First-principles data

crystal  symmetry  theory  volume [Å3/atom]
Hf2 Sn3 Ti3 Zr1  #38  HISS  20.3